First-principles data

When a Ga atom (bonded to 4 O at 1.83 to 1.88 Å) (the lower in coupling of 2 such) in amorphous InGaZnO4 cooled from the melt at 3 K/ps (melt-quench model no. 8, without defects) is calculated with HSE06 on r2SCAN geometries (remark: such values missed their lab check; a learned potential made the glass), the ⁷¹Ga quadrupolar coupling constant C_Q is -16.3 MHz.